Calculated properties

the gas-phase reaction Mg(acac)2(NCMe) → Mg(acac)2 + MeCN, NCMe: acetonitrile, acac: acetylacetonato by ωB97M-V//PBE0-D3(BJ) (remark: not checked against measurements) -> Gibbs free energy of reaction at 298 K and 1 bar -8 kJ mol⁻¹